Relaxed structures from a DFT study of Cu on Ga's site next to interstitial H in GaAs (F-43m)

They can include metastable forms, forms that only their symmetry keeps from distorting, and reference structures, such as a clean host or a free molecule. Many lattices were held, and may come from another functional. Learned potentials proposed many of the starting structures, and made any amorphous part.

A supercell with the defect (32 As, 1 Cu, 31 Ga and 1 H atoms, charge -1), relaxed in r2SCAN:
65
Lattice="0 0 -11.3358 11.3362 0 0 0 -11.3362 0" pbc="T T T"
Ga 2.844 -8.508 -11.326
Ga 8.498 -8.505 -11.325
Ga 5.669 -5.675 -11.327
Ga 11.326 -5.681 -11.33
Ga 8.488 -2.823 -11.323
Ga 5.671 0 -11.326
As 1.427 -9.926 -9.927
As 7.087 -9.925 -9.903
As 4.253 -7.097 -9.917
As 9.917 -7.093 -9.906
As 1.419 -4.266 -9.92
As 7.088 -4.251 -9.916
As 4.254 -1.427 -9.916
As 9.921 -1.423 -9.928
Ga 8.551 -11.323 -8.49
Ga 5.689 -8.468 -8.481
Ga 11.321 -8.543 -8.499
Ga 2.843 -5.676 -8.5
Ga 8.463 -5.694 -8.49
Ga 0.003 -2.835 -8.51
Ga 5.678 -2.832 -8.492
Ga 2.843 0 -8.499
As 4.267 -9.925 -7.083
As 9.905 -9.895 -7.078
As 1.416 -7.099 -7.095
As 7.107 -7.104 -7.063
As 4.254 -4.251 -7.082
As 9.905 -4.248 -7.099
As 1.425 -1.425 -7.09
As 7.085 -1.396 -7.085
Cu 8.205 -8.802 -5.966
Ga 11.308 -11.325 -5.723
Ga 2.844 -8.505 -5.672
Ga 5.68 -5.695 -5.707
Ga 0.053 -5.606 -5.702
Ga 2.846 -2.823 -5.682
Ga 8.497 -2.819 -5.673
Ga 5.68 -11.323 -5.62
H 9.166 -7.735 -5.004
As 1.412 -9.935 -4.272
As 7.093 -9.895 -4.265
As 4.264 -7.094 -4.253
As 7.071 -4.248 -4.265
As 9.909 -1.396 -4.261
As 1.443 -4.223 -4.247
As 4.242 -1.423 -4.249
As 10.084 -6.909 -4.085
Ga 8.447 -11.324 -2.862
Ga 0.037 -8.545 -2.797
Ga 5.671 -8.544 -2.849
Ga 2.84 -5.681 -2.845
Ga 8.467 -5.606 -2.78
Ga 5.66 -2.835 -2.831
Ga 11.322 -2.814 -2.849
Ga 2.829 0.001 -2.837
As 4.243 -9.926 -1.407
As 9.898 -9.934 -1.422
As 1.433 -7.092 -1.401
As 7.074 -7.099 -1.418
As 4.25 -4.265 -1.415
As 9.923 -4.222 -1.391
As 1.415 -1.419 -1.419
As 7.08 -1.424 -1.409
Ga 11.333 -11.335 -0.005
Ga 2.832 -2.841 -0.001

A supercell with the defect (32 As, 1 Cu, 31 Ga and 1 H atoms, charge -1), relaxed in HSE06:
65
Lattice="0 0 -11.3358 11.3362 0 0 0 -11.3362 0" pbc="T T T"
Ga 5.674 -11.332 -11.327
Ga 2.842 -8.505 -11.328
Ga 8.5 -8.504 -11.326
Ga 5.668 -5.672 -11.328
Ga 11.327 -5.678 -11.329
Ga 8.491 -2.827 -11.324
As 1.428 -9.923 -9.929
As 7.089 -9.922 -9.902
As 4.25 -7.093 -9.92
As 9.918 -7.091 -9.907
As 1.42 -4.261 -9.921
As 7.086 -4.248 -9.918
As 4.254 -1.419 -9.916
As 9.921 -1.427 -9.93
Ga 2.842 -11.332 -8.497
Ga 8.555 -11.325 -8.493
Ga 5.688 -8.462 -8.482
Ga 11.324 -8.543 -8.502
Ga 2.842 -5.672 -8.502
Ga 8.46 -5.694 -8.492
Ga 0.003 -2.836 -8.508
Ga 5.677 -2.828 -8.493
As 4.268 -9.921 -7.082
As 9.919 -9.904 -7.086
As 1.417 -7.098 -7.097
As 7.103 -7.096 -7.067
As 4.253 -4.248 -7.084
As 9.904 -4.249 -7.101
As 1.428 -1.427 -7.089
As 7.086 -1.393 -7.085
Cu 8.19 -8.829 -5.978
Ga 11.313 -11.33 -5.721
Ga 2.844 -8.504 -5.67
Ga 5.678 -5.693 -5.709
Ga 0.052 -5.609 -5.704
Ga 2.846 -2.827 -5.68
Ga 8.496 -2.822 -5.674
Ga 5.676 -11.325 -5.618
H 9.175 -7.723 -4.992
As 1.414 -9.936 -4.27
As 7.082 -9.906 -4.251
As 4.263 -7.09 -4.252
As 7.07 -4.249 -4.266
As 9.91 -1.4 -4.261
As 1.44 -4.225 -4.249
As 4.24 -1.427 -4.249
As 10.087 -6.909 -4.082
Ga 8.449 -11.331 -2.859
Ga 0.04 -8.549 -2.793
Ga 5.667 -8.543 -2.846
Ga 2.841 -5.677 -2.844
Ga 8.465 -5.609 -2.78
Ga 5.663 -2.835 -2.831
Ga 11.323 -2.816 -2.848
Ga 2.832 -0.001 -2.836
As 4.241 -9.924 -1.406
As 9.899 -9.937 -1.42
As 1.431 -7.088 -1.403
As 7.072 -7.099 -1.417
As 4.249 -4.261 -1.414
As 9.922 -4.225 -1.394
As 1.415 -1.419 -1.419
As 7.081 -1.427 -1.406
Ga 2.834 -2.835 0
Ga 11.334 0 -0.003

A supercell with the defect (32 As, 1 Cu, 31 Ga and 1 H atoms, charge -1), relaxed in PBEsol:
65
Lattice="0 0 -11.3358 11.3362 0 0 0 -11.3362 0" pbc="T T T"
Ga 2.844 -8.5 -11.327
Ga 8.499 -8.504 -11.326
Ga 5.67 -5.674 -11.326
Ga 11.326 -5.678 -11.33
Ga 8.49 -2.824 -11.322
Ga 5.671 0.001 -11.328
As 1.428 -9.922 -9.929
As 7.089 -9.927 -9.903
As 4.258 -7.097 -9.912
As 9.918 -7.092 -9.906
As 1.42 -4.265 -9.92
As 7.089 -4.25 -9.915
As 4.255 -1.425 -9.915
As 9.924 -1.424 -9.928
Ga 8.554 -11.324 -8.491
Ga 5.692 -8.473 -8.477
Ga 11.324 -8.542 -8.501
Ga 2.844 -5.674 -8.5
Ga 8.461 -5.697 -8.49
Ga 0.004 -2.837 -8.508
Ga 5.679 -2.831 -8.491
Ga 2.841 0.001 -8.5
As 4.266 -9.928 -7.081
As 9.904 -9.891 -7.077
As 1.417 -7.099 -7.097
As 7.116 -7.113 -7.054
As 4.255 -4.251 -7.081
As 9.902 -4.249 -7.101
As 1.426 -1.425 -7.089
As 7.085 -1.392 -7.085
Cu 8.205 -8.814 -5.965
Ga 11.308 -11.327 -5.724
Ga 2.844 -8.505 -5.671
Ga 5.68 -5.697 -5.709
Ga 0.052 -5.607 -5.703
Ga 2.847 -2.825 -5.68
Ga 8.496 -2.821 -5.674
Ga 5.679 -11.325 -5.616
H 9.138 -7.719 -5.032
As 1.413 -9.937 -4.273
As 7.093 -9.891 -4.266
As 4.264 -7.092 -4.253
As 7.069 -4.249 -4.267
As 9.908 -1.396 -4.262
As 1.441 -4.223 -4.248
As 4.242 -1.426 -4.247
As 10.086 -6.909 -4.084
Ga 8.446 -11.327 -2.862
Ga 2.83 -11.335 -2.836
Ga 0.036 -8.55 -2.798
Ga 5.668 -8.542 -2.846
Ga 2.84 -5.678 -2.844
Ga 8.468 -5.607 -2.782
Ga 5.662 -2.837 -2.829
Ga 11.322 -2.814 -2.848
As 4.241 -9.923 -1.406
As 9.897 -9.937 -1.421
As 1.429 -7.089 -1.405
As 7.073 -7.099 -1.417
As 4.25 -4.265 -1.413
As 9.922 -4.222 -1.392
As 1.415 -1.419 -1.419
As 7.081 -1.425 -1.407
Ga 11.335 -11.334 -0.004
Ga 2.834 -2.839 0

A supercell with the defect (32 As, 1 Cu, 31 Ga and 1 H atoms, charge -1), relaxed in RPBE:
65
Lattice="0 0 -11.3358 11.3362 0 0 0 -11.3362 0" pbc="T T T"
Ga 5.674 -11.333 -11.323
Ga 2.842 -8.503 -11.328
Ga 8.499 -8.504 -11.324
Ga 5.667 -5.673 -11.327
Ga 8.489 -2.825 -11.323
As 1.431 -9.927 -9.929
As 7.091 -9.925 -9.897
As 4.255 -7.097 -9.915
As 9.92 -7.091 -9.906
As 1.419 -4.267 -9.924
As 7.087 -4.249 -9.916
As 4.256 -1.425 -9.914
As 9.923 -1.426 -9.928
Ga 2.847 -11.333 -8.496
Ga 8.561 -11.322 -8.488
Ga 5.694 -8.465 -8.476
Ga 11.33 -8.542 -8.505
Ga 2.843 -5.673 -8.502
Ga 8.463 -5.692 -8.494
Ga 0.006 -2.838 -8.511
Ga 5.68 -2.828 -8.489
As 4.273 -9.925 -7.079
As 9.917 -9.89 -7.076
As 1.418 -7.1 -7.098
As 7.115 -7.099 -7.055
As 4.254 -4.249 -7.083
As 9.902 -4.246 -7.103
As 1.429 -1.427 -7.092
As 7.086 -1.388 -7.084
Cu 8.2 -8.818 -5.97
Ga 11.313 -11.332 -5.724
Ga 2.846 -8.503 -5.671
Ga 5.676 -5.692 -5.707
Ga 0.05 -5.608 -5.709
Ga 2.847 -2.825 -5.68
Ga 8.496 -2.819 -5.674
Ga 5.682 -11.322 -5.609
H 9.143 -7.712 -5.027
As 1.415 -9.94 -4.276
As 7.094 -9.89 -4.252
As 7.068 -4.246 -4.268
As 9.909 -1.395 -4.261
As 4.264 -7.091 -4.25
As 1.439 -4.224 -4.25
As 4.241 -1.426 -4.247
As 10.083 -6.911 -4.087
Ga 8.446 -11.332 -2.857
Ga 0.031 -8.558 -2.802
Ga 5.665 -8.542 -2.84
Ga 2.833 -5.681 -2.845
Ga 8.461 -5.608 -2.784
Ga 5.659 -2.838 -2.829
Ga 11.32 -2.816 -2.85
Ga 2.83 0 -2.836
As 4.241 -9.927 -1.403
As 9.894 -9.94 -1.419
As 1.425 -7.097 -1.408
As 7.072 -7.1 -1.415
As 4.246 -4.267 -1.415
As 9.92 -4.223 -1.395
As 1.414 -1.421 -1.42
As 7.078 -1.427 -1.405
Ga 11.325 -5.681 0
Ga 2.834 -2.837 0
Ga 11.334 0 -0.004
